Calculated properties

* Hf4GaSnN2 in P-6m2, hexagonal, (11-20) surface, thickness t = 4.8 Å: r2SCAN N(E) within ~0.2 eV of E_F 0.538 states/eV per atom
* Ta2W2S7Se in Cm, monoclinic, atomically thin sheet, 1L: rVV10 (remark: doubtful: the gap is so narrow that the bands may be crossed or inverted) theoretical energy gap 0.1 eV
* La3RhZn3SnGe in P-6, hexagonal: PBEsol E_form -0.6 eV/atom
* CuBiSF2 in Cmcm, orthorhombic, (110) surface, thickness t = 14.7 Å: AM05 ionization potential (IP) 5.5 eV
* calcium metavanadate in C2/m, monoclinic, Sn-on-vanadium substitution (Sn_V), 1/6 substitution: MGGAC total spin magnetic moment of the cell 0.978 μB, largest atomic spin magnetic moment 0.757 μB
* MnPdNi4 in F-43m, cubic, neutral Ni-on-Pd antisite (Ni_Pd), 24 atoms/cell: HSEsol total spin magnetic moment of the cell 29.51 μB, largest atomic spin magnetic moment 4.204 μB
* NiAs-type zirconium monotelluride: PBEsol elastic stiffness coefficient c33 210.1 GPa, elastic stiffness coefficient c44 124.3 GPa, Poisson's ratio (Hill) 0.240, v_L (polycrystal) 4.967 km/s, polycrystalline transverse sound velocity 2.904 km/s, Debye temperature (elastic) 336.4 K
* InGa4P4As in Cm, monoclinic, Si-on-Ga substitution (Si_Ga) (site 3 of 4), 1/12 substitution: r2SCAN unit-cell edge length a 12.97 angstrom, unit cell dimension b 3.970 angstrom, c lattice constant 9.655 angstrom, ⟨d⟩ from the doped site to its 4 NNs 2.297 angstrom, change in average atomic volume -0.378 %
* TaMoN in P4/nmm, tetragonal, Li-on-Mo substitution (Li_Mo), 6.25% Li substitution: r²SCAN+SOC N(E) within ~0.4 eV of E_F 0.291 states/eV per atom
* TiCuAl in Imma, orthorhombic, Ga-on-Al substitution (Ga_Al), 1/12 substitution: PBEsol (remark: doubtful: it relaxed to a cell whose proportions differ from the given one's by over 8%) ΔE_sub -0.1 eV
* CrIr2Rh in I4/mmm, tetragonal: PET-OMat-S (machine-learned potential) elastic stiffness coefficient c44 222.7 GPa, Poisson's ratio (Hill) 0.241, v_L (polycrystal) 5.587 km/s, polycrystalline transverse sound velocity 3.263 km/s, Debye temperature (elastic) 449.5 K
* VRh3 in Pm-3m, cubic, Fe-on-vanadium substitution (Fe_V), 25% Fe substitution: r2SCAN N(E) within ~0.4 eV of E_F 0.732 states/eV per atom, spin polarization around the Fermi energy 6.73 %, total spin magnetic moment of the cell 4.065 μB, largest atomic spin magnetic moment 3.470 μB